Computed values

r2SCAN predicts that an O vacancy with added H near the interface of amorphous Al2O3 on amorphous InGaZnO4 (1.2 Å into the amorphous Al2O3 from interface 1) (remark: one site in one model; includes a wider rearrangement of the stack; a lower structure may be missing; the passivant doesn't stay bonded at the defect; not checked against measurements) has a passivation reaction energy (negative if exothermic) exchanging atoms with H2 molecules (Fermi level at mid-gap of amorphous InGaZnO4) of -1.52 eV.

DD-PBE0 gives nitrogen substituting for oxygen in amorphous indium gallium oxide with In:Ga = 1:1 (oxygen position formerly bound to gallium (1.83 Å) and indium (2.11, 2.16 Å), electron chemical potential at the CBM, atomic references ½N₂ and ½O₂) (remark: a learned potential made the glass; not checked against measurements, and a related check on crystals missed; one site in one model) a formation energy (charge +1) of 5.85 eV and a formation energy (charge -1) of 3.48 eV.